Nb_5/m-HfO2(-111) with 2.3 terminal OH/nm² and 2.3 bridging OH/nm², unreacted with the surface | rev-vdW-DF2 (remark: the same calculation in r2SCAN+rVV10 missed its lab check; rests on an intact structure that is metastable against reacting with the surface; the flat form isn't level) | total energy difference, heaped or upright configuration minus flat-lying configuration -1.32 eV
a 2-atom Re cluster on Ag(111), unreacted with the surface | PBEsol (remark: the same calculation in r2SCAN+rVV10 missed its lab check) | total energy difference, heaped or upright configuration minus flat-lying configuration 1.18 eV